Compound; Space group; Case; Theory; Remark; Result; experimental value
cubic Hf3ZrN; Pm-3m; -; MACE-MPA-0 (machine-learned potential); without LO-TO splitting; ω_max(Γ) 443 cm-1; -
hexagonal SrPtGa; P-6m2; -; DFT (r2SCAN); -; cell volume per atom 24.3 Å³/atom; -
monoclinic Hg3HfTi2N6; C2/m; -; LAK; doubtful; effective mass of electrons 0.42 m_e; -
tetragonal BeNa2SiSe4; I-4; -; r2SCAN+D4; -; hole effective mass m_h* harmonically averaged over directions 0.551 m_e; -
rhombohedral Rh; R-3m; -; DFT (r2SCAN); -; "ρ 12.38 g/cm3; nearest-neighbor distance averaged over all atoms 2.681 Å; lattice parameter a 2.694 Å; c lattice constant 19.77 Å; minimum distance from Rh to any other atom 2.681 Å"; Rh (fcc, Fm-3m): density 12.4 g/cm³ (298 K)
tetragonal MoIrGeSi; P4mm; -; SG4; -; cell volume per atom 13.8 Å³/atom; -
tetragonal MnCo2Ga3; P4/mmm; -; DFT-PBEsol; -; "electronic density of states near the Fermi level (within about 0.2 eV) 0.431 states/eV per atom; DOS spin polarization near E_F -6.43 %; VRH shear modulus G 79.24 GPa; polycrystalline Young's modulus (Hill) 206.7 GPa; elastic modulus C11 290.0 GPa; elastic modulus C12 107.1 GPa"; -
Ti3Zn6Si2Ge; C2/m; -; optB86b-vdW; doubtful: it includes the strain energy of another functional's geometry; alloy formation enthalpy from the P4/mmm parent compounds TiZn2Si and TiZn2Ge 2.106 meV/atom; -
rhombohedral BaRuF6; R-3m; -; LDA+SOC; -; net magnetization 0.25 μB per atom; -
tetragonal SrYAl4; I-4m2; -; MS-B86bl; -; cell volume per atom 25.2 Å³/atom; -
tetragonal BaHgF4; P4/mmm; -; HSE06+BSE; -; "lowest direct exciton binding energy 1.357 eV; R(589 nm) 7.613 %; n(589 nm) 1.762"; -
monoclinic YInGe2O7; C2; -; DFT-PBEsol; -; "speed of sound (shear waves, polycrystal) 2.832 km s⁻¹; Debye temperature derived from elastic moduli 399.2 K"; -
tetragonal ZrInZn2; I-4m2; -; DFT-PBEsol; -; lowest optical phonon frequency at Γ (imaginary shown as negative) 50.98 cm-1; -
rhombohedral BaSiF6; R-3m; -; vdW-DF2; -; heat of formation -3.71 eV atom⁻¹; formation enthalpy -2894 kJ/mol, or -3.749 eV/atom (298 K)
orthorhombic LaLuAg2Cu2Zn6; Imm2; -; PBEsol+D3(BJ); doubtful: it includes the strain energy of another functional's geometry; alloy formation enthalpy from the P-6m2 parent compounds LaAgCuZn3 and LuAgCuZn3 7.318 meV/atom; -
cubic Ne; Pm-3n; -; r2SCAN+D3(BJ); -; lowest optical phonon frequency at Γ (imaginary shown as negative) 20.11 cm-1; -
RuAg3; P-6m2; -; hybrid DFT (HSE06); -; "electronic density of states near the Fermi level (within about 0.2 eV) 0.377 states/eV per atom; DOS spin polarization near E_F -25.81 %"; -
trigonal NaK2I3; P-3m1; -; vdW-DF2; -; "elastic modulus C13 10.69 GPa; elastic modulus C33 21.26 GPa; elastic modulus C44 10.24 GPa; Poisson's ratio (Voigt–Reuss–Hill average) 0.285; v_L (polycrystal) 2.711 km s⁻¹; speed of sound (shear waves, polycrystal) 1.487 km s⁻¹"; -
trigonal NbRuMo4; P3m1; -; DFT (r2SCAN); -; intrinsic resistivity at 300 K 34.6 micro-ohm cm; -
diamond (C); -; under +1.12% shear between [001] and [110]; HISS; -; "calculated direct band gap 7.672 eV; strain energy per atom 1.387 meV/atom; τ 7.226 GPa"; unstrained C (diamond, Fd-3m): smallest direct gap 7.4 eV (single crystal, 300 K, type IIa, optical)
cubic ordered Cd0.75Hg0.25S; P-43m; -; DFT-PBEsol; -; lowest optical phonon frequency at Γ (imaginary shown as negative) 35.68 cm-1; -
orthorhombic Si4CGe3; Amm2; -; mBEEF; doubtful: it includes the strain energy of another functional's geometry; heat of formation 0.24 eV atom⁻¹; -
orthorhombic ZrTaW2Si2; Fmm2; -; r2SCAN+SOC; -; cell volume per atom 15.8 Å³/atom; -
orthorhombic In3Ga3As2Sb4; Pmm2; -; DFT (r2SCAN); without LO-TO splitting; ω_max(Γ) 230 cm-1; -